formula & space group & system & theory & remark & result \\
\hline
AlZn₇ & I4/mmm, No. 139 & (100)-oriented surface, 3.9 Å film & PBEsol & - & density of states within about 0.2 eV of the Fermi level 0.435 states/eV per atom \\
NbS & P3̄m1, No. 164 & Nb-site Ag, 1 in 18 & r²SCAN & - & lattice constant a 3.335 Å; lattice constant c 6.608 Å; mean distance from the doped site to its 6 nearest neighbours 2.629 Å; change in volume per atom 1.941 % \\
S₈SnTaW₂ & Cm, No. 8 & nanosheet, 1 layer & r²SCAN+D3(BJ) & - & cleavage energy 0.42 J/m² \\
PS₃Zn & R3̄, No. 148 & - & r²SCAN+rVV10 & doubtful: it includes the strain energy of another functional's geometry & formation energy -0.60 eV per atom \\
RuSe₈Ta₃ & Cm, No. 8 & neutral Ta-site vacancy (site 1 of 2), 24-atom cell, from the pure elements & HSE06 & doubtful: it includes the strain energy of another functional's geometry & formation energy 5.54 eV \\
GeAs2Te4 & R-3m & V substituting for Ge, 1 in 4 & r²SCAN+rVV10 & - & net spin moment of the cell 3 μB; largest spin moment on one atom 2.664 μB \\
La3Ag2Zn & P4/mmm & - & r²SCAN+SOC & - & density of states within about 0.2 eV of the Fermi level 0.854 states/eV per atom \\
LiLuTe₂ & R3̄m, No. 166 & (112̄0)-oriented surface, 10.5 Å film & mBEEF & doubtful: it includes the strain energy of another functional's geometry & surface energy 0.58 J/m² \\
Ni₄Sc₂Si₄Zr & Immm, No. 71 & Si-site Ga (6-fold site), 1 in 16 & HSE06 & - & substitution energy 0.98 eV \\
As₃Ga₄In₂Sb₃ & P31m, No. 157 & (101̄0)-oriented surface, 19.1 Å film & r²SCAN+SOC & doubtful: it includes the strain energy of another functional's geometry & surface energy 0.49 J/m² \\
HfIrAl2 & Cmcm & (010) surface, 19.1 Å film & rMS-RPBEl & doubtful: it includes the strain energy of another functional's geometry & surface energy 1.90 J/m² \\
orthorhombic PW & - & - & r²SCAN-L & - & density of states within about 0.4 eV of the Fermi level 0.462 states/eV per atom \\
Hf₃Ir₂Mn & P4/mmm, No. 123 & neutral Ir antisite on the Mn site, 24-atom cell & r²SCAN & - & mean outward shift of the defect site's first shell of neighbours 0.044 Å; largest shift of a host atom 0.045 Å \\
HgTe₅Zn₄ & Imm2, No. 44 & (100)-oriented surface, 4.3 Å film & HSE06 & - & calculated smallest direct gap 2.845 eV \\
Ag₆Rb₆SbSe₁₇ & C2, No. 5 & - & LDA & - & calculated gap between filled and empty levels 0.137 eV; calculated widest gap near the Fermi level 0.207 eV \\
TiSi6C7 & Imm2 & - & GFN1-xTB (tight binding) & - & bulk modulus 191 GPa \\